We ran LAK on r2SCAN geometries on a Zn atom (bonded to 4 O at 1.86 to 2.05 Å) in InGaZnO₄ (amorphous, quench rate = 3 K/ps) (no defects, quench #7) (remark: such values missed their lab check; a learned potential made the glass) and found that its electric quadrupole interaction constant C_Q(⁶⁷Zn) is -21.9 MHz.